Simulation summary

HSE06 gives vanadium at the tin position in rutile tin(IV) oxide (P42/mnm) a r_min(V–O), charge state q = +1 of 1.87 Å, a displacement of V from the lattice site in charge state +1 of 0.01 Å, a r_min(V–O), charge state q = 0 of 1.95 Å, a displacement of V from the lattice site in charge state 0 of 0.00 Å, a r_min(V–O), charge state q = -1 of 2.02 Å and a displacement of V from the lattice site in charge state -1 of 0.00 Å.
HSE06 predicts that vanadium at the zirconium position in t-zirconium oxide has a r_min(V–O), charge state q = +1 of 1.73 Å, a displacement of V from the lattice site in charge state +1 of 0.00 Å, a r_min(V–O), charge state q = 0 of 1.83 Å, a displacement of V from the lattice site in charge state 0 of 0.03 Å, a r_min(V–O), charge state q = -1 of 1.98 Å and a displacement of V from the lattice site in charge state -1 of 0.01 Å.
r²SCAN gives vanadium at the indium position in bixbyite indium sesquioxide (Ia-3) (at the 24d position, 6 × O at ⟨d⟩ = 2.19 Å) a r_min(V–O), charge state q = +2 of 1.82 Å, a displacement of V from the lattice site in charge state +2 of 0.09 Å, a r_min(V–O), charge state q = +1 of 1.88 Å and a displacement of V from the lattice site in charge state +1 of 0.05 Å.
DD-RSH-CAM predicts that vanadium at the gallium position in ZnInGaO4 (IGZO) (R3m) has a r_min(V–O), charge state q = +2 of 1.74 Å, a displacement of V from the lattice site in charge state +2 of 0.03 Å, a r_min(V–O), charge state q = +1 of 1.76 Å, a displacement of V from the lattice site in charge state +1 of 0.05 Å, a r_min(V–O), charge state q = 0 of 1.93 Å and a displacement of V from the lattice site in charge state 0 of 0.08 Å.
HSE06 predicts that vanadium at the zirconium position in Pb2ZrTiO6 (lead zirconate titanate 50/50) (R3m) has a r_min(V–O), charge state q = -2 of 2.09 Å, a displacement of V from the lattice site in charge state -2 of 0.14 Å, a r_min(V–O), charge state q = -3 of 2.08 Å and a displacement of V from the lattice site in charge state -3 of 0.14 Å.